First-principles data

formula; theory; remark; energy of the substitutional Re above the most stable state of Re there [eV]; energy of the pair of substitutional Re and a vacancy on Rh sites above the most stable state of Re there [eV]; energy of the Re interstitial or interstitialcy above the most stable state of Re there [eV]
Re diffusion along the Σ5(310)[001] STGB in fcc Rh; DFT (PBEsol); the same calculation in r2SCAN missed its lab check; 0.00; 1.61; 1.25